First-principles data

MoNOF7 (P1) by r2SCAN+rVV10, harmonic → lowest Γ-point optical phonon frequency (r2SCAN, negative if imaginary) 65 cm^-1, maximum Γ-point phonon frequency ω_max (r²SCAN, no non-analytic term correction) 2309 cm^-1, lowest r2SCAN vibrational frequency among modes that double the unit cell (negative for an imaginary mode) 36 cm^-1, max. imag. phonon freq. (r2SCAN, listed as negative, 0 if none) 0 cm^-1, highest frequency in the r²SCAN phonon dispersion 2317 cm^-1, average phonon frequency ⟨ω⟩ calculated with r2SCAN 372 cm^-1
CoO2 (Pa-3) by r2SCAN, harmonic → lowest Γ-point optical phonon frequency (r2SCAN, negative if imaginary) 289 cm^-1, maximum Γ-point phonon frequency ω_max (r²SCAN, no non-analytic term correction) 673 cm^-1, lowest r2SCAN vibrational frequency among modes that double the unit cell (negative for an imaginary mode) 181 cm^-1, max. imag. phonon freq. (r2SCAN, listed as negative, 0 if none) 0 cm^-1, highest frequency in the r²SCAN phonon dispersion 687 cm^-1, average phonon frequency ⟨ω⟩ calculated with r2SCAN 469 cm^-1
AgHgBeInTe4 (I-4) by r2SCAN, harmonic → lowest Γ-point optical phonon frequency (r2SCAN, negative if imaginary) 35 cm^-1, maximum Γ-point phonon frequency ω_max (r²SCAN, no non-analytic term correction) 424 cm^-1, lowest r2SCAN vibrational frequency among modes that double the unit cell (negative for an imaginary mode) 24 cm^-1, max. imag. phonon freq. (r2SCAN, listed as negative, 0 if none) 0 cm^-1, upper limit of the r2SCAN phonon spectrum 431 cm^-1, average phonon frequency ⟨ω⟩ calculated with r2SCAN 134 cm^-1
BaPbSi2O6 (Cmcm) by r2SCAN, harmonic → lowest Γ-point optical phonon frequency (r2SCAN, negative if imaginary) 51 cm^-1, maximum Γ-point phonon frequency ω_max (r²SCAN, no non-analytic term correction) 1116 cm^-1, lowest r2SCAN vibrational frequency among modes that double the unit cell (negative for an imaginary mode) 17 cm^-1, max. imag. phonon freq. (r2SCAN, listed as negative, 0 if none) 0 cm^-1, highest frequency in the r²SCAN phonon dispersion 1160 cm^-1, average phonon frequency ⟨ω⟩ calculated with r2SCAN 418 cm^-1